## silicon-doped HfO2 in the polar Pca2_1 phase, Si on 6.25% of cation sites, (111) layer strained biaxially by -1%, random alloy modelled by a single Hf30Si2O64 SQS, no domain walls, long axis as 1 and polarization direction as 3, fluorite taken as the nonpolar reference
r2SCAN+rVV10 results
remark: not checked against measurements
elastic constant C44: 84 GPa
elastic constant C55: 63 GPa
elastic constant C66: 101 GPa

## La-doped polar orthorhombic ZrO2 (Pca2₁) with La on 6.25% of cation sites and charge-compensating vacancies on 1.56% of O sites, (001) layer strained biaxially by +2%, random alloy modelled by a single Zr30La2O63 SQS, no domain walls, long axis as 1 and polarization direction as 3, fluorite taken as the nonpolar reference
DFT (r2SCAN) results
remark: not checked against measurements
elastic constant C44: 73 GPa
elastic constant C55: 43 GPa
elastic constant C66: 76 GPa

## Zn-doped polar orthorhombic Hf0.5Zr0.5O2 (Pca2₁) with Zn on 3.12% of cation sites and charge-compensating vacancies on 1.56% of O sites, no applied stress, random alloy modelled by one Zr16Hf15ZnO63 SQS, single-domain, axis convention: 1 the longest axis, 3 parallel to P on the fluorite-referenced branch
DFT (PBEsol) results
remark: not checked against measurements
elastic constant C44: 79 GPa
elastic constant C55: 79 GPa
elastic constant C66: 114 GPa

## Gd-doped polar orthorhombic HfO2 (Pca2₁) with Gd on 6.25% of cation sites and charge-compensating vacancies on 1.56% of O sites, (001) layer strained biaxially by -1%, random alloy modelled by a single Hf30Gd2O63 SQS, no domain walls, long axis as 1 and polarization direction as 3, fluorite taken as the nonpolar reference
DFT-LDA results
remark: not checked against measurements
elastic constant C44: 91 GPa
elastic constant C55: 93 GPa
elastic constant C66: 133 GPa

## polar orthorhombic (Pca21) HfO2 with Sr on 3.12% of the cation sites and compensating vacancies on 1.56% of the O sites, (001) film at -1% biaxial strain, one quasi-random Hf31SrO63 cell, single domain, axis 1 the long one and 3 along the polarization as counted from fluorite
DFT (PBEsol) results
remark: not checked against measurements
elastic constant C44: 89 GPa
elastic constant C55: 90 GPa
elastic constant C66: 127 GPa

## polar orthorhombic (Pca21) HfO2 with Si on 3.12% of the cation sites and uncompensated vacancies on 1.56% of the O sites, stress-free, one quasi-random Hf31SiO63 cell, single domain, axis 1 the long one and 3 along the polarization as counted from fluorite
r2SCAN+rVV10 results
remark: not checked against measurements
elastic constant C44: 95 GPa
elastic constant C55: 90 GPa
elastic constant C66: 128 GPa

## orthorhombic Pca2_1 HfO2 with La and Gd on 6.25% and 6.25% of the cation sites and compensating V_O on 3.12% of the O sites, no applied stress, random alloy modelled by one Hf28La2Gd2O62 SQS, single-domain, axis convention: 1 the longest axis, 3 parallel to P on the fluorite-referenced branch
DFT-LDA results
remark: not checked against measurements
elastic constant C44: 63 GPa
elastic constant C55: 66 GPa
elastic constant C66: 88 GPa

## polar orthorhombic (Pca21) HfO2 with La on 3.12% of the cation sites, Sc on 3.12% of the cation sites and compensating vacancies on 1.56% of the O sites, stress-free, one quasi-random Hf30LaScO63 cell, single domain, axis 1 the long one and 3 along the polarization as counted from fluorite
r2SCAN+rVV10 results
remark: not checked against measurements
elastic constant C44: 94 GPa
elastic constant C55: 91 GPa
elastic constant C66: 127 GPa